| compound | symmetry | system | functional | density of states within about 0.2 eV of the Fermi energy [states/eV per atom] |
|---|---|---|---|---|
| ZrLa4 | R-3m | at p = 2 GPa | DFT-PBEsol | 1.510 |